Computed values

(0001) surface of β-Si$_{3}$N$_{4}$ bearing 6.0 OH and 6.0 NH per nm², after 4.0 OH per nm² were replaced by Br, 1.50 nm^2 surface supercell by r2SCAN+rVV10 (remark: the starting surface has a lower form) → number of broken back bonds in the cell 0
TiO$_{2}$-ended tetragonal SrTiO$_{3}$(001) after HF adsorption at 14.9 per nm² on the bare surface, 1.21 nm^2 surface supercell by r2SCAN+rVV10 (remark: a rebuilt layer, which a real surface needn't reach) → number of broken back bonds in the cell 30
initially unpassivated ruthenium (0001) surface with iodine adsorbed to an areal density of 5.3 atoms/nm², 0.76 nm^2 surface supercell by r2SCAN+rVV10 → number of broken back bonds in the cell 0
initially unpassivated niobium (110) surface with nitrogen adsorbed to an areal density of 4.3 atoms/nm², 0.92 nm^2 surface supercell by r2SCAN+rVV10 → number of broken back bonds in the cell 0
pristine 4H-SiC(11$\bar{2}$0) slab after HCl adsorption at 3.7 per nm², 1.07 nm^2 surface supercell by r2SCAN+rVV10 → number of broken back bonds in the cell 0
AlN(0001), with NH2 on three in four of the top Al atoms and NH3 on the rest, after adsorbing 4.0 HCl per nm², 1.00 nm² cell by r2SCAN+rVV10 (remark: the polar slab has an unscreened field) → number of broken back bonds in the cell 0
F-bearing fluorinated hexagonal La$_{2}$O$_{3}$(0001), restructured, after each of 1.7 O per nm² was replaced by 2 F, 1.20 nm^2 surface supercell by r2SCAN+rVV10 → number of broken back bonds in the cell 0